First-principles data

Within DFT (r2SCAN), La₂YbSnO₆ in R-3 is found to have a nearest neighbours (Sn–O) of 2.07 Å, a nearest neighbours (Yb–O) of 2.29 Å and a nearest neighbours (La–O) of 2.37 Å. Ca₆Ge₂NS in P2₁/c was studied in r²SCAN+rVV10, where its nearest neighbours (Ca–N) equals 2.40 Å, its nearest neighbours (Ca–S) equals 2.72 Å and its nearest neighbours (Ca–Ge) equals 3.03 Å. Y₃Co₈Zn in R3m was studied in DFT (r2SCAN), where its nearest neighbours (Co–Co) equals 2.43 Å, its nearest neighbours (Y–Co) equals 2.78 Å and its nearest neighbours (Co–Zn) equals 2.79 Å. Within r²SCAN+U, Fr₂KMnF₆ in I4/mmm is found to have a nearest neighbours (Mn–F) of 1.88 Å, a nearest neighbours (K–F) of 2.59 Å and a nearest neighbours (Fr–F) of 3.19 Å. Na₇Ga₂P₅ in P2₁/m was studied in DFT (r2SCAN), where its nearest neighbours (P–P) equals 2.29 Å, its nearest neighbours (Ga–P) equals 2.43 Å and its nearest neighbours (Na–P) equals 2.79 Å. Within r²SCAN+rVV10, Eu5Cd2Sb5F in Cmcm is found to have a nearest neighbours (Eu–F) of 2.48 Å, a nearest neighbours (Cd–Sb) of 2.84 Å, a nearest neighbours (Sb–Sb) of 2.92 Å and a nearest neighbours (Eu–Sb) of 3.19 Å. Ca₃MgSn₂ in Ibam was studied in DFT (r2SCAN), where its nearest neighbours (Mg–Sn) equals 3.04 Å and its nearest neighbours (Ca–Sn) equals 3.12 Å. Within r²SCAN+rVV10, Cs₂RbKBr₄ in P2/m is found to have a nearest neighbours (K–Br) of 3.34 Å, a nearest neighbours (Rb–Br) of 3.41 Å and a nearest neighbours (Cs–Br) of 3.56 Å. Zr₂InSb₃ in P-4m2 was studied in DFT (r2SCAN), where its nearest neighbours (In–Sb) equals 2.86 Å and its nearest neighbours (Zr–Sb) equals 3.02 Å. CsRbY₂Se₄ in P-6m2 was studied in r²SCAN+rVV10, where its nearest neighbours (Y–Se) equals 2.88 Å, its nearest neighbours (Rb–Se) equals 3.40 Å and its nearest neighbours (Cs–Se) equals 3.55 Å. Within DFT (r2SCAN), Sc₂Rh₅InSi₂ in P4/mbm is found to have a nearest neighbours (Rh–Si) of 2.36 Å, a nearest neighbours (Sc–Si) of 2.71 Å and a nearest neighbours (Rh–In) of 2.76 Å. Within r²SCAN+U+rVV10, TlNiRuCl₆ in P312 is found to have a nearest neighbours (Ru–Cl) of 2.36 Å, a nearest neighbours (Ni–Cl) of 2.40 Å and a nearest neighbours (Tl–Cl) of 3.13 Å. Within DFT (r2SCAN), Ba3Y2OsO9 in P-3m1 is found to have a nearest neighbours (Os–O) of 1.92 Å, a nearest neighbours (Y–O) of 2.15 Å and a nearest neighbours (Ba–O) of 2.90 Å. Ba3In4Ge2 in C2/m was studied in DFT (r2SCAN), where its nearest neighbours (In–Ge) equals 2.70 Å, its nearest neighbours (Ba–In) equals 3.51 Å and its nearest neighbours (Ba–Ge) equals 3.55 Å. K₂MgSnCl₆ in P2₁/c was studied in r²SCAN+rVV10, where its nearest neighbours (Mg–Cl) equals 2.50 Å, its nearest neighbours (Sn–Cl) equals 2.81 Å and its nearest neighbours (K–Cl) equals 3.09 Å. LiAcO₂ in Cmcm was studied in DFT (r2SCAN), where its nearest neighbours (Li–O) equals 1.86 Å and its nearest neighbours (Ac–O) equals 2.56 Å. Within r²SCAN+U, tetragonal strontium nickel tungstate is found to have a nearest neighbours (W–O) of 1.92 Å, a nearest neighbours (Ni–O) of 2.06 Å and a nearest neighbours (Sr–O) of 2.60 Å. Within r²SCAN+rVV10, Rb₂SrYbAs₂ in P-4m2 is found to have a nearest neighbours (Sr–As) of 3.02 Å, a nearest neighbours (Yb–As) of 3.02 Å and a nearest neighbours (Rb–As) of 3.45 Å. RhPtZn₃Sn₂ in P6₃/mmc was studied in DFT (r2SCAN), where its nearest neighbours (Rh–Zn) equals 2.47 Å, its nearest neighbours (Zn–Zn) equals 2.51 Å, its nearest neighbours (Pt–Zn) equals 2.65 Å and its nearest neighbours (Rh–Sn) equals 2.72 Å. RbCrMo₂O₈ in P-3 was studied in r²SCAN+U, where its nearest neighbours (Mo–O) equals 1.72 Å, its nearest neighbours (Cr–O) equals 1.96 Å and its nearest neighbours (Rb–O) equals 3.08 Å. Within DFT (r2SCAN), Pd₂₀Ag₃P₆ in Fm-3m is found to have a nearest neighbours (Pd–P) of 2.36 Å and a nearest neighbours (Pd–Ag) of 2.79 Å. Ba₅La₃Ga₄O₁₆ in P1 was studied in DFT (r2SCAN), where its nearest neighbours (Ga–O) equals 1.82 Å, its nearest neighbours (La–O) equals 2.37 Å and its nearest neighbours (Ba–O) equals 2.52 Å. CaNbNi₁₀ in Pmmm was studied in DFT (r2SCAN), where its nearest neighbours (Ni–Ni) equals 2.30 Å, its nearest neighbours (Nb–Ni) equals 2.60 Å and its nearest neighbours (Ca–Ni) equals 2.80 Å. Y₄PdZn₃ in P4/mmm was studied in DFT (r2SCAN), where its nearest neighbours (Y–Pd) equals 3.04 Å and its nearest neighbours (Y–Zn) equals 3.07 Å. SrHf₄Se₈ in R-3m was studied in r²SCAN+rVV10, where its nearest neighbours (Hf–Se) equals 2.65 Å and its nearest neighbours (Sr–Se) equals 3.01 Å. PtCuZn in P3m1 was studied in DFT (r2SCAN), where its nearest neighbours (Cu–Zn) equals 2.39 Å and its nearest neighbours (Pt–Zn) equals 2.69 Å. Within r²SCAN+rVV10, Cs2KDyCl6 in Fm-3m is found to have a nearest neighbours (Dy–Cl) of 2.61 Å, a nearest neighbours (K–Cl) of 2.92 Å and a nearest neighbours (Cs–Cl) of 3.92 Å. hexagonal cesium cadmium trichloride in P6₃/mmc was studied in r²SCAN+rVV10, where its nearest neighbours (Cd–Cl) equals 2.59 Å and its nearest neighbours (Cs–Cl) equals 3.69 Å. Within DFT (r2SCAN), Pt₉AgSn₂ in P4/mmm is found to have a nearest neighbours (Pt–Sn) of 2.79 Å, a nearest neighbours (Pt–Pt) of 2.82 Å and a nearest neighbours (Pt–Ag) of 2.83 Å. Within DFT (r2SCAN), Mg₃In₂Sn₄ in C2/m is found to have a nearest neighbours (Mg–Sn) of 3.12 Å and a nearest neighbours (In–Sn) of 3.17 Å. Within r²SCAN+rVV10, Na₃NdTb₂Se₆ in C2/m is found to have a nearest neighbours (Tb–Se) of 2.88 Å, a nearest neighbours (Nd–Se) of 2.94 Å and a nearest neighbours (Na–Se) of 2.97 Å. Within r²SCAN+U, BaCoF₄ in I4/mcm is found to have a nearest neighbours (Co–F) of 1.95 Å and a nearest neighbours (Ba–F) of 2.66 Å.